DFT results

HfInSr2O6 (space group No. 14) | DFT (r2SCAN) | average Sr vibrational frequency ωav: 120 cm^-1 | average In vibrational frequency ωav: 171 cm^-1 | average Hf vibrational frequency ωav: 127 cm^-1 | average O vibrational frequency ωav: 352 cm^-1
GaNaO2 (space group No. 166) | DFT (r2SCAN) | average Na vibrational frequency ωav: 238 cm^-1 | average Ga vibrational frequency ωav: 233 cm^-1 | average O vibrational frequency ωav: 446 cm^-1
RuPtSrO6 (space group No. 149) | DFT (r2SCAN) | average Sr vibrational frequency ωav: 118 cm^-1 | average Pt vibrational frequency ωav: 182 cm^-1 | average Ru vibrational frequency ωav: 243 cm^-1 | average O vibrational frequency ωav: 424 cm^-1
fluorite-type HgF2 | DFT (r2SCAN) | average Hg vibrational frequency ωav: 90 cm^-1 | average F vibrational frequency ωav: 232 cm^-1
IrGe (space group No. 62) | DFT (r2SCAN) | average Ir vibrational frequency ωav: 116 cm^-1 | average Ge vibrational frequency ωav: 194 cm^-1
CdKSb (space group No. 129) | r²SCAN+rVV10 | average phonon frequency: 97 cm^-1 | Debye temperature θD from the average phonon frequency: 185 K | largest gap in the vibrational density of states (VDOS): 0 cm^-1 | zero-point vibrational energy (ZPVE): 18.0 meV atom⁻¹ | specific isochoric heat capacity cv at T = 298 K: 0.268 J/g·K
Ga2Cu2TeS3 (space group No. 5) | DFT (r2SCAN) | average Cu vibrational frequency ωav: 117 cm^-1 | average Ga vibrational frequency ωav: 174 cm^-1 | average Te vibrational frequency ωav: 130 cm^-1 | average S vibrational frequency ωav: 269 cm^-1
Tl2Eu (space group No. 194) | DFT (r2SCAN) | average phonon frequency: 69 cm^-1 | Debye temperature θD from the average phonon frequency: 133 K | largest gap in the vibrational density of states (VDOS): 0 cm^-1 | zero-point vibrational energy (ZPVE): 12.9 meV atom⁻¹ | specific isochoric heat capacity cv at T = 298 K: 0.132 J/g·K
BaLa2O4 (space group Fd-3m) | DFT (r2SCAN) | average Ba vibrational frequency ωav: 99 cm^-1 | average La vibrational frequency ωav: 137 cm^-1 | average O vibrational frequency ωav: 311 cm^-1
RhLaCa3O6 (space group No. 167) | DFT (r2SCAN) | average Ca vibrational frequency ωav: 197 cm^-1 | average La vibrational frequency ωav: 146 cm^-1 | average Rh vibrational frequency ωav: 250 cm^-1 | average O vibrational frequency ωav: 370 cm^-1
Ga4In3Sr11 (space group No. 225) | DFT (r2SCAN) | average Sr vibrational frequency ωav: 85 cm^-1 | average In vibrational frequency ωav: 71 cm^-1 | average Ga vibrational frequency ωav: 115 cm^-1
wurtz-kesterite SnCoLi2S4 | DFT (r2SCAN) | average Li vibrational frequency ωav: 324 cm^-1 | average Co vibrational frequency ωav: 178 cm^-1 | average Sn vibrational frequency ωav: 144 cm^-1 | average S vibrational frequency ωav: 237 cm^-1